Calculated properties

1. interstitial O near the interface of HfO2/SiO2 on Si(001), 0.6 Å into the Si from interface 1, the upper (001) face of Si against SiO2, bonded to 2 Si at charge 0, bonded to 2 Si at charge -2: HSE06 (remark: one site in one model; its rebonding leaves an atom further out short of a bond; the defect moves or rebonds away from this site; not converged with the cell's size; its depth differs with its charge; this method missed its lab check) effective correlation energy U (charge -1) -2.32 eV
2. substitutional C on the Si site near the SiO2/4H-SiC(11-20) interface, interface 2, depth 2.1 Å into a-SiO2, 4 oxygen neighbors: HSE06 (remark: one site in one model; not converged with the cell's size; this method missed its lab check) effective correlation energy U (charge +1) 0.58 eV